- Co2GeO4 (R-3m): r²SCAN+U K/G 2.53, longitudinal elastic wave velocity (v_l) 7.16 km/s, v_t 3.64 km/s, average speed of sound 4.08 km/s, T_Debye 558 K, minimum lattice contribution to the thermal conductivity 1.7 W/m-K; vs measured: Co2GeO4 (spinel, Fd-3m): longitudinal speed of sound = 7.08 km/s (polycrystal), transverse speed of sound = 3.55 km/s (polycrystal)
- AlGeTe (R-3m, #166): r²SCAN+rVV10 K/G 1.54, longitudinal elastic wave velocity (v_l) 3.67 km/s, v_t 2.17 km/s, average speed of sound 2.40 km/s, T_Debye 235 K, minimum lattice contribution to the thermal conductivity 0.48 W/m-K
- C3H9Cl3GaOP (Cc): r²SCAN+rVV10 K/G 2.13, longitudinal elastic wave velocity (v_l) 2.98 km/s, v_t 1.60 km/s, average speed of sound 1.79 km/s, T_Debye 224 K, minimum lattice contribution to the thermal conductivity 0.61 W/m-K
- Nb2Pd9In (P4/mmm): r²SCAN (remark: metallic, and in good metals electrons carry most of the heat) K/G 2.56, longitudinal elastic wave velocity (v_l) 5.07 km/s, v_t 2.57 km/s, average speed of sound 2.88 km/s, T_Debye 344 K, minimum lattice contribution to the thermal conductivity 0.91 W/m-K
- CaLa11 (P6/mmm, #191): r²SCAN (remark: metallic, and in good metals electrons carry most of the heat) K/G 1.59, longitudinal elastic wave velocity (v_l) 2.77 km/s, v_t 1.62 km/s, average speed of sound 1.80 km/s, T_Debye 159 K, minimum lattice contribution to the thermal conductivity 0.30 W/m-K
- I2MnO6 (P21, #4): r²SCAN K/G 1.61, longitudinal elastic wave velocity (v_l) 3.44 km/s, v_t 2.00 km/s, average speed of sound 2.22 km/s, T_Debye 266 K, minimum lattice contribution to the thermal conductivity 0.67 W/m-K
- CrB6H16 (P-1): r²SCAN+rVV10 K/G 2.20, longitudinal elastic wave velocity (v_l) 3.93 km/s, v_t 2.09 km/s, average speed of sound 2.33 km/s, T_Debye 347 K, minimum lattice contribution to the thermal conductivity 1.1 W/m-K
- FeGe2O7Sm (P21/c, #14): r²SCAN+U K/G 2.43, longitudinal elastic wave velocity (v_l) 6.23 km/s, v_t 3.21 km/s, average speed of sound 3.60 km/s, T_Debye 463 K, minimum lattice contribution to the thermal conductivity 1.3 W/m-K